Simulation summary

Calculations on the reaction [C6H17N2Si]* + HfCp2Me2 → Me* + [C6H17N2Si]Hf(C5H5)2Me* (HfCp2Me2 = bis(cyclopentadienyl)dimethylhafnium) at a full inhibitor layer of bis(dimethylamino)dimethylsilane (bound by SiMe2(NMe2)2 → SiC6H17N2* + ½ H2; 1.9 per nm²) on clean ruthenium (0001) surface (surface cell area 1.57 nm²) with r2SCAN+rVV10 (remark: an unconfirmed saddle) yield a reacting Hf-N distance at the transition state of 2.55 Å, a reacting Hf-C distance at the transition state of 3.05 Å and a reacting C-Ru distance at the transition state of 2.50 Å. With r2SCAN+rVV10, we obtain for the reaction [C12H28NSi]* + HfCp(NMe2)3 → NMe2* + [C12H28NSi]Hf(C5H5)(NMe2)2* (HfCp(NMe2)3 = (cyclopentadienyl)tris(dimethylamido)hafnium) at a full inhibitor layer of (dimethylamino)dimethyl(octyl)silane (bound by SiMe2(nOct)(NMe2) → SiC12H28N* + ½ H2; 1.3 per nm²) on clean copper (111) surface (surface cell area 1.48 nm²) a reacting Hf-N distance at the transition state (shorter of two) of 2.39 Å, a reacting Hf-N distance at the transition state (longer of two) of 2.93 Å and a reacting N-Cu distance at the transition state of 2.29 Å. Calculations on the reaction [C6H6N]* + HfCp(OMe)3 → OMe* + [C6H6N]Hf(C5H5)(OMe)2 (HfCp(OMe)3 = (cyclopentadienyl)trimethoxohafnium) at a full inhibitor layer of aniline (bound by aniline + OH* → C6H6N* + H2O; 4.2 per nm²) on a-HfO2 (6.7 OH/nm²) (surface cell area 1.19 nm²) with r2SCAN+rVV10 (remark: one patch of a glass that a learned potential made) yield a reacting Hf-N distance at the transition state (shorter of two) of 2.16 Å, a reacting Hf-N distance at the transition state (longer of two) of 3.06 Å, a reacting O-Hf distance at the transition state (shorter of two) of 2.11 Å and a reacting O-Hf distance at the transition state (longer of two) of 2.53 Å. With r2SCAN+rVV10, we obtain for the reaction [C6H6N]* + HfCpCl3 → Cl* + [C6H6N]Hf(C5H5)Cl2* (HfCpCl3 = trichloro(cyclopentadienyl)hafnium) at a full inhibitor layer of aniline (bound by aniline → C6H6N* + ½ H2; 2.7 per nm²) on clean tungsten (110) surface (surface cell area 1.48 nm²) (remark: an unconfirmed saddle) a reacting Hf-N distance at the transition state of 3.03 Å, a reacting Hf-Cl distance at the transition state of 2.88 Å, a reacting Cl-W distance at the transition state of 3.48 Å and a reacting N-W distance at the transition state of 2.74 Å. With r2SCAN+rVV10, we obtain for the reaction N-H* + HfCl4 → N-HfCl3* + HCl at a full inhibitor layer of (3-aminopropyl)triethoxysilane (bound by APTES → SiC9H22NO3* + H*; 1.7 per nm²), less one molecule per cell, on NH2/NH-terminated amorphous Si3N4 (4.3 NH2/nm², 4.3 NH/nm²) (surface cell area 1.16 nm²) (remark: an unconfirmed saddle; one patch of a glass that a learned potential made; the slab has a lower form) a reacting Hf-N distance at the transition state of 2.06 Å, a reacting N-H distance at the transition state (shorter of two) of 2.46 Å, a reacting N-H distance at the transition state (longer of two) of 6.32 Å, a reacting Hf-Cl distance at the transition state of 4.60 Å and a reacting H-Cl distance at the transition state of 1.30 Å.